Computed values

amorphous In-Ga-Zn oxide (In:Ga:Zn = 1:3:6), O atom (neighbours Ga at 1.82 Å (which has 4 O), Zn at 1.87 Å (4 O), Zn at 1.90 Å (4 O); 2.68 Å from the defect) at interstitial H (charge -1; as H on metal; nearest metals Zn at 1.6 Å, Zn at 1.6 Å, In at 2.7 Å, Zn at 3.1 Å and Zn at 3.2 Å); HSE06 on r2SCAN geometries (remark: such values missed their lab check; a learned potential made the glass; usually not the lowest form at this charge; includes a lasting rearrangement of the glass); ¹⁷O quadrupole coupling C_Q (eQV_zz/h): 4.82 MHz; EFG asymmetry parameter η: 0.31
amorphous In-Ga oxide (In:Ga = 2:1), O atom (bonded to 2 In and 1 Ga; 3.26 Å from the defect) at an O vacancy holding one H (charge +1; as H on metal; the missing O was bonded to 2 In and 1 Ga; nearest metals Ga at 1.9 Å, In at 2.0 Å, In at 2.1 Å, Ga at 3.4 Å and In at 3.6 Å); DFT-r2SCAN (remark: such values missed their lab check; a learned potential made the glass); ¹⁷O quadrupole coupling C_Q (eQV_zz/h): 6.01 MHz; EFG asymmetry parameter η: 0.32
amorphous oxide with a metal composition of In:Ga:Zn = 2:2:1, O atom (neighbours Zn at 1.91 Å (which has 4 O), Ga at 1.95 Å (6 O), Ga at 1.97 Å (4 O); 2.42 Å from the defect) at interstitial H (charge -1; as H on metal; nearest metals In at 1.8 Å, Ga at 1.9 Å, Zn at 3.3 Å, In at 3.4 Å and In at 3.4 Å); HSE06 on r2SCAN geometries (remark: such values missed their lab check; a learned potential made the glass; usually not the lowest form at this charge; includes a lasting rearrangement of the glass); ¹⁷O quadrupole coupling C_Q (eQV_zz/h): 5.24 MHz; EFG asymmetry parameter η: 0.68
amorphous InGaZnO4, O atom (bonded to 1 In, 1 Ga and 1 Zn; 1.78 Å from the defect) at interstitial H (charge +1; as a hydroxyl; nearest metals Zn at 2.3 Å, Ga at 2.4 Å, Zn at 2.8 Å, In at 3.0 Å and Ga at 3.1 Å); DFT-r2SCAN (remark: such values missed their lab check; a learned potential made the glass; the structure isn't a minimum in HSE06; includes a lasting rearrangement of the glass); ¹⁷O quadrupole coupling C_Q (eQV_zz/h): 3.02 MHz; EFG asymmetry parameter η: 0.09
amorphous oxide with a metal composition of In:Ga:Zn = 1:3:2, O atom (bonded to 1 In and 2 Ga; 2.56 Å from the defect) at interstitial H (charge -1; as H on metal; nearest metals In at 1.8 Å, Zn at 2.2 Å, Zn at 2.9 Å, Zn at 2.9 Å and Ga at 3.1 Å); HSE06 on r2SCAN geometries (remark: such values missed their lab check; a learned potential made the glass; usually not the lowest form at this charge; includes a lasting rearrangement of the glass); ¹⁷O quadrupole coupling C_Q (eQV_zz/h): 4.80 MHz
amorphous In-Ga-Zn oxide (In:Ga:Zn = 3:1:2), O atom (bonded to 3 In and 1 Zn; 2.80 Å from the defect) at an O vacancy holding one H (charge +1; as H on metal; the missing O was bonded to 1 In and 3 Zn; nearest metals Zn at 2.0 Å, In at 2.1 Å, Zn at 2.4 Å, Zn at 2.5 Å and Zn at 3.4 Å); LAK on r2SCAN geometries (remark: such values missed their lab check; a learned potential made the glass); ¹⁷O quadrupole coupling C_Q (eQV_zz/h): -2.82 MHz
a-Ga-Zn-O (cation ratio Ga:Zn = 5:1), O atom (bonded to 1 Ga and 3 Zn; 2.28 Å from the defect) at interstitial H (charge +1; as a hydroxyl; nearest metals Ga at 2.5 Å, Ga at 2.5 Å, Zn at 2.5 Å, Zn at 2.5 Å and Ga at 2.6 Å); HSE06 on r2SCAN geometries (remark: such values missed their lab check; a learned potential made the glass; includes a lasting rearrangement of the glass); ¹⁷O quadrupole coupling C_Q (eQV_zz/h): -2.08 MHz
a-In-Ga-O (cation ratio In:Ga = 3:1), O atom (bonded to 4 In; to 3 In without the defect; 2.56 Å from the defect) at an O vacancy holding two H (charge 0; as two H on metals; the missing O was bonded to 3 In; nearest metals In at 1.9 Å, In at 2.1 Å, In at 2.1 Å, In at 3.7 Å and In at 3.7 Å); HSE06 on r2SCAN geometries (remark: such values missed their lab check; a learned potential made the glass); ¹⁷O quadrupole coupling C_Q (eQV_zz/h): -2.45 MHz